Calculated properties

Crystal	Space group	Case	Theory	Result
SnS2	Fd-3m	-	GGA-PBEsol	directionally averaged hole effective mass (harmonic mean) 0.799 m_0
monoclinic ordered ZnSe0.2Te0.8	No. 8	+2% uniaxial strain along [001]	GW (G0W0@r2SCAN)	computed bandgap 2.22 eV
rhombohedral TaNb2W4Mo	No. 166	-	MACE-MPA-0 (machine-learned potential)	volume 16.8 Å³ per atom
FeCo4Pd	P6/mmm	-	PET-OMat-S (machine-learned potential)	incompressibility 175 GPa
rhombohedral SnSi7C3Ge5	No. 160	-	r²SCAN	volume 17.7 Å³ per atom
rhombohedral PbZnSSe	No. 166	-	GGA-PBEsol	volume 21.6 Å³ per atom
tetragonal ZnCd2Sn3O6	No. 99	-	r2SCAN+rVV10	volume 16.6 Å³ per atom
orthorhombic GeH3Br	No. 36	-	HSE06+D3	computed minimum direct energy gap 5.521 eV
tetragonal Sr2ErPt4Si3	No. 115	-	GGA-PBEsol	magnetic moment per atom 0.26 μB per atom
trigonal TiSn2NbTe8	No. 156	-	r2SCAN+D3(BJ)	mass per unit volume 6.473 g/cm3; mean nearest-neighbour distance 2.863 Å; unit-cell parameter a 3.930 Å; cell parameter along the c axis 26.83 Å; mean distance d_avg of the 3 nearest atoms from the Te site 2.864 Å
trigonal HfSn2O6	No. 162	-	WC	computed bandgap 2.91 eV
cubic Cs2CuTlF6	No. 225	-	AM05	N(E) within ~0.2 eV of E_F 0.372 states/eV per atom; spin polarization near the Fermi level -46.98 %; maximum atom-resolved spin moment 0.809 μB
rhombohedral LaY4	No. 166	-	r²SCAN	unit-cell parameter a 3.642 Å; cell parameter along the c axis 44.30 Å; mass per unit volume 4.842 g/cm3; mean nearest-neighbour distance 3.597 Å; minimum Y–neighbor distance d_min 3.586 Å
Pb2ZnGe2O7	P-421m	-	GGA-PBEsol	lowest photon energy hν with α ≥ 10 μm⁻¹ 3.626 eV; reflectance at 589 nm 15.31 %; index of refraction at 589 nm 2.285; k at 589 nm 0.000; index of refraction at 193 nm 1.885; k at 193 nm 1.071
cubic Cr2Ir	No. 227	+0.5% biaxial strain in the (001) plane	TM	computed bandgap 0.00 eV
rhombohedral manganese(III) oxide (Mn2O3)	No. 148	-	GGA-PBEsol	magnetic moment per atom 1.57 μB per atom